CCSD(T)//ωB97X-D3(BJ) run on gas-phase conversion of HfF4 to Hf(SiH3)F3 via silylation by Si2H6 with release of SiH3F (remark: not checked against measurements; its basis overbinds saddles with such heavy atoms, so the barrier is probably too low) finished: enthalpy of the singlet transition state relative to the separated reactants at 298 K = 139.7 kJ/mol
ωB97M-V//ωB97X-D3(BJ) run on gas-phase abstraction Ir(MeCp)(cod) + H → Ir(cyclo[C(CH2)CHCHCHCH])(cod) + H2, cod: 1,5-cyclooctadiene (remark: this method missed its lab check on activation energies) finished: enthalpic barrier at 298 K from infinitely separated reactants along the doublet reaction path = 30.5 kJ/mol
r2SCAN-D4//PBE0-D3(BJ) run on gas-phase reaction Sn(tBu)(NMe2)3 + NH3 → Sn(tBu)(NH2)(NMe2)2 + HNMe2 (remark: not checked against measurements; the barrier from the reactants' complex may be much higher) finished: apparent enthalpy barrier of the single step at 298 K, relative to infinitely separated reactants = 25.3 kJ/mol
r2SCAN-D4//ωB97X-D3(BJ) run on the gas-phase ligand exchange Si(CH3)3(N(CH3)2) + Zn(C2H5)2 → Si(CH2CH3)(CH3)2(N(CH3)2) + Zn(C2H5)(CH3) (remark: not checked against measurements) finished: enthalpy of the singlet transition state relative to the separated reactants at 298 K = 145.4 kJ/mol
PBE0-D3(BJ)//ωB97X-D3(BJ) run on gas-phase reaction Si(OCH3)3(CH2CH2CH3) + Si(OH)(NH2)3 → Si(NH2)3(OSi(OCH3)2(CH2CH2CH3)) + CH3OH, second reactant: a molecular model of a silanol on nitride; surface modeled: silicon nitride (remark: not checked against measurements) finished: enthalpy of the singlet transition state relative to the separated reactants at 298 K = 66.0 kJ/mol
ωB97M(2)//PBE0-D3(BJ) run on gas-phase reaction IrBr3 + NH3 → IrBr2(NH2) + HBr (remark: not checked against measurements; a ground state's spin is unsure; the products need a change of spin; the barrier from the reactants' complex may be much higher) finished: apparent enthalpy barrier of the single step at 298 K, relative to infinitely separated reactants = 22.1 kJ/mol
r2SCAN-D4//PBE0-D3(BJ) run on gas-phase reaction SiMe(OMe)3 → SiHMe(OMe)2 + HCHO (remark: not checked against measurements) finished: one-step enthalpy of the transition state relative to the reactants at 298 K = 285.0 kJ/mol
ωB97M-V//ωB97X-D3(BJ) run on gas-phase reaction HN(CH3)2 + cyclo[OSiH2OSiH2OSiH2] → CH3N(CH3)SiH2OSiH2OSiH2OH, second reactant: a molecular model of a siloxane ring of three Si; surface modeled: silica (remark: not checked against measurements) finished: enthalpy of the singlet transition state relative to the separated reactants at 298 K = 79.9 kJ/mol